With r2SCAN ΔSCF on r2SCAN+rVV10 geometries, we obtain for a surface Hf atom (bonded to 6 O, and to O of the adsorbate; 1.3 Å below the adsorbate-free surface's top heavy atom) beside reacted SiMe3(OH) (split into C3H9OSi (on Hf) and H (on O)) on clean (-111)-oriented monoclinic HfO<sub>2</sub> surface (0.76 nm⁻² coverage) (remark: its lab check passed, but had no case like this; its calibration, in a metal, may not carry over; other products may be lower; less sure for a transition metal in a compound) a Hf 4f7/2 BE (vs. E<sub>vac</sub> of the adsorbate-free surface, one-point calibration to experiment) of 21.31 eV.